Simulation summary

Within DD-r²SCANH with spin-orbit coupling, Ga2Se5 (No. 12) is found to have a calculated band gap of 1.99 eV.
Ca2ZnSi2O7 (P-421m) was studied in DD-RSH-CAM with spin-orbit coupling, where its calculated excess of the least direct gap over the band gap by DD-RSH-CAM equals 0.41 eV.
Within r²SCAN+rVV10, CdP2 (Pna21) is found to have a calculated band gap of 1.59 eV. In experiments on CdP2 (phase not stated), the band gap is 2.02 eV.
tetragonal beta-Bi2O3 was studied in HSE06 with spin-orbit coupling, where its inversion energy by HSE06 (negative if inverted) equals 2.39 eV, its band gap by HSE06 with spin-orbit coupling equals 2.39 eV and its topological band gap by HSE06 equals 0.00 eV.
Rb3Pd4F12 (No. 229) was studied in r2SCAN, where its largest atomic moment equals 0.92 μB, its magnetisation equals 0.00 T, its size of the spin polarisation at Fermi level equals 0.00 % and its lead of parallel spins over the best other order equals -132 meV per magnetic atom.
SiSe (No. 62) was studied in phonons at Γ and the response to a field (r²SCAN+D4), where its static permittivity, as AMSET was given it equals 21.3 and its polar phonon's effective energy equals 36 meV.
Within r2SCAN, wurtzite MgSe (No. 186) is found to have an electronic permittivity of 4.24. In experiments on MgSe (rock-salt, Fm-3m), the electronic permittivity is 5.95.
CaIrSn (Pnma) was studied in r2SCAN, where its coherence length without defects in r2SCAN equals 2770 nm, its London penetration depth without defects in r2SCAN equals 59 nm, its product of λ and the phonons' mean square energy in r2SCAN equals 68 meV² and its logarithmic mean energy of the phonons that couple equals 9.8 meV.